First-principles data

Formula & Symmetry & Case & Functional & Remark & Result \\
\hline
TiSi & Pnma, no. 62 & free-standing wire, 0.48 nm across and running along [001],, wire stoichiometry Ti$_3$Si$_3$, 6 atoms in the 1D unit cell & RPBE on rescaled r2SCAN geometries & partly reconstructed from the ideal cut; functionals differ widely on its moments & density of states at the Fermi level 0.580 states/(eV atom) \\
IrAl & Pm-3m, no. 221 & self-supporting film (orientation (110), thickness 0.64 nm), 3-atomic-layer slab, ordered F adsorption on the top side at a coverage of 7.9 × 10¹⁴ atoms/cm² & DFT (r2SCAN) & - & density of states at the Fermi level (per atom of the conductor) 0.446 states/(eV atom) \\
Ir & Fm-3m, no. 225 & self-supporting film (orientation (110), thickness 1.36 nm), 10 ML thick & RPBE on rescaled r2SCAN geometries & - & density of states at the Fermi level 1.26 states/(eV atom) \\
Co & Fm-3m, no. 225 & free-standing wire, 0.61 nm across and running along [110],, 7 atoms in one repeat length & r2SCAN on rescaled PBEsol geometries & a lower magnetic state may have been missed & density of states at the Fermi level 0.859 states/(eV atom) \\
Al & Fm-3m & randomly placed interstitial N atoms, 5.8 per 100 lattice sites & DFT-PBEsol & - & density of states at the Fermi level 0.38 states/(eV atom) \\
CoAl & Pm-3m & free-standing 0.8 nm thick (110) film, 4 atomic layers & r2SCAN on rescaled PBEsol geometries & - & density of states at the Fermi level 0.654 states/(eV atom) \\
Rh & Fm-3m, no. 225 & self-supporting film (orientation (100), thickness 0.95 nm), 5 ML thick & RPBE on rescaled r2SCAN geometries & - & density of states at the Fermi level 1.54 states/(eV atom) \\
RuAl & Pm-3m, no. 221 & self-supporting film (orientation (100), thickness 0.45 nm), 3-layer slab, Al-terminated on both sides & PBEsol on rescaled r2SCAN geometries & - & density of states at the Fermi level 0.731 states/(eV atom) \\
Mo & Im-3m, no. 229 & free-standing wire, 1.69 nm across and running along [100],, 45 atoms in one repeat length & DFT (r2SCAN) & - & density of states at the Fermi level 0.887 states/(eV atom) \\
Al$_3$Nb & I4/mmm, no. 139 & randomly distributed substitutional Al on Nb sites, tetragonal D022, Nb-site defect fraction 12%, equivalent to 3.1 in every 100 lattice sites & DFT-PBEsol & - & density of states at the Fermi level 0.24 states/(eV atom) \\
TaP & I4$_1$md, no. 109 & free-standing wire, 0.65 nm across and running along [110],, wire stoichiometry Ta$_5$P$_5$, 10 atoms in the 1D unit cell & DFT (r2SCAN) & partly reconstructed from the ideal cut & density of states at the Fermi level 0.468 states/(eV atom) \\
NiSi$_2$ & Fm-3m, no. 225 & self-supporting film (orientation (110), thickness 0.76 nm), 4 ML thick & PBEsol on rescaled r2SCAN geometries & - & density of states at the Fermi level 0.348 states/(eV atom) \\